First-principles data

Calculations on the reaction aniline → NHPh* + H* (by N-H scission) on F-terminated amorphous HfO2 (6.7 F nm⁻²) (in-plane cell area 1.19 nm², pressure of the gas 10 Pa) with transition-state theory on r2SCAN+rVV10 (remark: this method missed its lab check on sticking probabilities; one patch of a glass that a learned potential made; the slab has a lower form; with estimated vibrations) yield a log k_b (base 10, backward reaction, s⁻¹) at 250 °C of 11.9.
Calculations on gaseous SiMe3(nPr) (name: trimethyl(propyl)silane) with PBE0-D3(BJ)//ωB97X-D3(BJ) (remark: not checked against measurements) yield a vertical ionization energy of 9.56 eV and an adiabatic ionisation potential (AIP) of 8.61 eV.
Calculations on incoming B atom adsorbed on Ir(211) with 14.6 F per nm² already on the surface (periodic surface cell of 1.09 square nanometres) with RPBE//rev-vdW-DF2 (remark: the same calculation in rev-vdW-DF2 missed its lab check on clean surfaces; the layer rearranges into a higher form than its reference, and a lower one may exist; an adsorbed state may be short-lived; the layer has a lower arrangement that the search missed) yield a formation energy with BH3(g) and H2(g) as reference states of 0.61 eV and an adsorption energy difference from the bare surface (positive if weaker) of 2.55 eV.
Calculations on oxygen-deficient Bi-doped rutile TiO2 (2 Ti-site Bi and 1 O vacancy in 12 f.u.) (energetically most favorable arrangement found, stress-free (P1), referred to the ideal rutile cell with a ≤ b) with LDA (remark: the same calculation in PBEsol on the r2SCAN+rVV10 structure missed its lab check; the rutile cell is partly reconstructed; the rutile cell can't hold a distortion that may lower it) yield an ion-clamped dielectric constant in the a direction of 6.73, a high-frequency relative permittivity ε_∞ in the b direction of 6.81 and an optical-frequency dielectric constant for E ∥ c of 7.35.
Calculations on Hf2Ni2Sn in P4/mbm with r²SCAN yield an a-axis lattice constant of 7.024 Å and a cell length c of 3.377 Å.
Calculations on RuO4 adsorbed on a full inhibitor layer of benzotriazole (bound by benzotriazole → C6H5N3*; 1.9 per nm²) on bare Ru(0001) surface (1.57 nm² periodic slab model) with r2SCAN+rVV10 yield a nearest-neighbor distance from the molecule's O to surface Ru of 1.94 Å, an elevation of the precursor's Ru above the highest non-hydrogen atom of the undisturbed layer of -1.0 Å and a net QTAIM (Bader) charge of the adsorbed species of -1.65 e.
With HSE06 on r2SCAN geometries, we obtain for an In atom (neighbours O at 2.05, 2.15, 2.17, 2.21 and 2.21 Å; nearest metal Ga at 2.96 Å; 4.2 Å from the defect) at an O vacancy (charge +1; the missing O was bonded to 2 In and 1 Ga; nearest metals In at 2.0 Å, In at 3.0 Å, Ga at 3.1 Å, Ga at 3.2 Å and Ga at 3.3 Å) in amorphous In-Ga oxide (In:Ga = 1:1) (remark: a learned potential made the glass; this form is never the stable one in HSE06) a s contribution to the local spin moment in the PAW sphere of 0.002 electrons, a p-electron spin moment of the atom within its PAW sphere of 0.001 electrons and a d-orbital spin population in the atom's PAW sphere of 0.000 electrons.
With B3LYP-D4/C-PCM, we obtain for the transition state in the aqueous cleavage of the Si-Si bond of Si(SiH3)2(OH)-SiH3 (a cluster model of silicon) by water (1 further explicit water, in pure water, direct path with no adduct; at this point: Si-O forms, Si-Si breaks and H transfer) a Si–Si(leaving group) distance of 3.337 Å, an absolute value of the imaginary frequency of 105 cm-1, a silicon–oxygen separation along the forming bond of 1.755 Å and a ∠(incoming group···central atom–leaving group) of 71 °.
Calculations on the B-Na pair (B_Si–Na_i) in alpha-quartz SiO2 (charge +1, C1 symmetry, local vibrational mode: the highest of 4) with RPBE at r2SCAN's lattice (remark: its lab check passed, but had no case like this) yield an ω_harm of 1358 cm-1.
With r2SCAN+rVV10//rev-vdW-DF2, we obtain for WSi2(100) surface in I4/mmm, no. 139 (axes: 3.2 × 3.2 × 7.9 Å) (remark: not checked against measurements) an E_vac − E_F of 5.10 eV. Measurements on WSi2 (I4/mmm) find a work function of 4.7 eV (approximate mid-value of reported values).
With r²SCAN, we obtain for Al vacancy in Al5W in P6322 (remark: not checked against measurements) a pressure derivative of the migration enthalpy, ∂H_m/∂p, for jumps within the basal plane of 1.9 Å^3, a harmonic TST attempt frequency (Vineyard) for basal-plane hops of 4.6 THz and a magnitude of the imaginary frequency at the saddle point for basal-plane migration of 3.3 THz.
With LAK on r2SCAN geometries, we obtain for a Zn atom (bonded to 4 O at 1.91 to 2.06 Å) in amorphous phase of In-Ga-Zn-O with 5:1:3 cation stoichiometry (quenched sample no. 4, free of defects) (remark: such values missed their lab check; a learned potential made the glass; the sign means little, as η is near 1) a ⁶⁷Zn quadrupole coupling C_Q (eQV_zz/h) of 17.9 MHz.
With r²SCAN, we obtain for a Si interstitial defect (Si_i) in α-Al2O3 in R-3c, no. 167 a nearest-neighbor Si-O distance (charge state +4) of 1.77 Å, a nearest-neighbor Si-O distance (charge state +3) of 1.63 Å, a nearest-neighbor Si-O distance (charge state +2) of 1.66 Å, a nearest-neighbor Si-O distance (charge state 0) of 1.83 Å, a nearest-neighbor Si-O distance (charge state -2) of 1.72 Å and a nearest-neighbor Si-Al distance (charge state -4) of 2.18 Å.
Calculations on gaseous GeH(SiH3) (name: hydrido(silyl)germanium) with PBE0-D3(BJ)//ωB97X-D3(BJ) (remark: not checked against measurements) yield an adiabatic ionization potential with rearrangement of the cation of 7.95 eV, a vertical electron affinity of 1.52 eV, an EA_adiab of 1.65 eV and an anion VDE of 1.71 eV.
With HSE06 (relaxed in HSE06), we obtain for the nitrogen-on-oxygen substitutional defect in amorphous indium-gallium-zinc oxide (In:Ga:Zn molar ratio of 1:4:1) (for E_F at the conduction band minimum and ½N2 and ½O2 reservoirs, at the oxygen site formerly bound to gallium at 1.82 and 1.83 Å and zinc at 2.02 Å) (remark: a learned potential made the glass; not checked against measurements, and a related check on crystals missed; one site in one model) a ΔE_f (charge 0) of 4.32 eV and a ΔE_f (charge -1) of 3.76 eV.
Calculations on the reaction CH3* + H* → CH4(g) (recombinative desorption) at two bonded surface atoms (Al-CH3 and N-H) on otherwise clean (10-10)-oriented GaN surface (1.32 nm² simulation cell) with RPBE//r2SCAN+rVV10 (remark: not checked against measurements) yield a reaction energy ΔE_r to the isolated products of 1.06 eV.
With r2SCAN with HSE06 band edges, we obtain for a Cr-on-C substitution (Cr_C) in 4H-SiC in P6_3mc, no. 186 (site 2a, first shell 4 × Si at 1.89 Å on average, in the dopant's best-case growth limit, with Cr at -0.15 eV and C at -0.27 eV versus their elemental reference phases) (remark: an unsure finite-size correction; not checked against measurements) a defect formation energy at the valence band maximum (q = +3) of 3.63 eV.
Calculations on Be-doped polar orthorhombic Hf0.5Zr0.5O2 (Pca2₁) with Be on 3.12% of cation sites and charge-compensating vacancies on 1.56% of O sites (unstressed, one Zr16Hf15BeO63 special quasi-random structure, single-domain, long axis labelled 1, positive 3 along the polarization relative to the fluorite parent phase) with r2SCAN+rVV10 (remark: not checked against measurements) yield a piezoelectric modulus e33 of -1.37 C/m2, a piezoelectric modulus e31 of -1.37 C/m2, a piezoelectric modulus e32 of -1.54 C/m2, a piezoelectric modulus e15 of -0.20 C/m2 and a piezoelectric modulus e24 of 0.68 C/m2.
With transition-state theory on optB88-vdW//r2SCAN+rVV10, we obtain for (diisopropylamino)silane adsorbed on a full inhibitor layer of aniline (bound by aniline → C6H6N* + ½ H2; 5.4 per nm²), less one molecule per cell, on bare Cu(111) surface (1.48 nm² periodic slab model) (remark: not checked against measurements; with estimated vibrations) a log10(k_des/s⁻¹) for molecular desorption at 150 °C of 12.2.
With harmonic transition-state theory on r2SCAN+rVV10//rev-vdW-DF2, we obtain for the elementary step *SiHN(C(CH3)(NCH(CH3)2))(CH(CH3)2) → *SiN(C(CH3)(NCH(CH3)2))(CH(CH3)2) + *H on δ-Ni2Si(100) (Ni-terminated, axes b < a < c) (remark: the same calculation in rev-vdW-DF2 missed its lab check on barriers; the surface itself rearranges) a log10 of the rate constant of the forward reaction in s⁻¹ at 200 °C of 10.8, a log10 of the rate constant of the forward reaction in s⁻¹ at 300 °C of 11.3, a log10 of the rate constant of the forward reaction in s⁻¹ at 400 °C of 11.7 and a log10 of the reverse reaction rate per site in s⁻¹ at unit coverages and 300 °C of 11.9.
With RPBE//r2SCAN+rVV10, we obtain for the reaction C4H12NSi* + H2 → C4H13NSi + H* at a full inhibitor layer of bis(dimethylamino)dimethylsilane (bound by SiMe2(NMe2)2 → SiC4H12N* + C2H6N*; 1.3 per nm²) on bare W(110) (1.48 nm² cell) (remark: r2SCAN+rVV10 missed its lab check on layers' densities and losses) an energy of the separated products relative to the separated reactants of -0.24 eV.
Calculations on the reaction Ti(NH2)CpCl2* → Ti(NH2)CpCl* + Cl* on N/Ti-terminated TiN(100) with harmonic transition-state theory on r2SCAN+rVV10//rev-vdW-DF2 (remark: the same calculation in rev-vdW-DF2 missed its lab check on barriers) yield a log10 of the rate constant of the forward reaction in s⁻¹ at 200 °C of 11.1, a log10 of the rate constant of the forward reaction in s⁻¹ at 300 °C of 11.4, a log10 of the rate constant of the forward reaction in s⁻¹ at 400 °C of 11.6 and a log10 of the reverse reaction rate per site in s⁻¹ at unit coverages and 300 °C of 8.3.
With rev-vdW-DF2, we obtain for pseudomorphic cobalt on palladium (110) (remark: the same calculation in r2SCAN+rVV10 missed its lab check on wetting) an energy per atom to add ML 1, referenced to strain-free bulk metal (negative if wetting) of 0.35 eV, an incremental formation energy per atom of layer 2 vs. unstrained bulk metal of 0.58 eV, a change in surface energy on adding the first monolayer, relative to the bulk metal of 0.52 J m-2, a cohesive energy per atom of the first monolayer on the substrate, including film–substrate bonding, vs. free atoms (positive = bound) of 4.82 eV and an E_buried − E_overlayer per film atom, for the first monolayer under the top substrate layer of -0.12 eV.
Calculations on an O atom (bonded to 2 In, 1 Ga and 1 Zn; 3.13 Å from the defect) at an O vacancy (charge +2; the missing O was bonded to 2 Ga and 2 Zn; nearest metals Ga at 2.1 Å, Zn at 2.2 Å, Zn at 2.3 Å, Ga at 2.3 Å and In at 3.4 Å) in amorphous InGaZnO4 cooled from the melt at 3 K/ps with r²SCAN (remark: not checked against measurements; a learned potential made the glass; without the cell's charged background, about 0.2 eV higher per unit of positive charge; with the core hole its sign may differ) yield an initial-state ΔBE(O 1s) vs. the O mean in the defect-free film of 0.77 eV and an O 1s binding energy shift in the initial-state approximation, relative to the same atom without the defect of 0.46 eV.